[MACE-MPA-0 (machine-learned potential)] tetragonal Hf2MnNi (space group #123): ΔEf = -0.36 eV per atom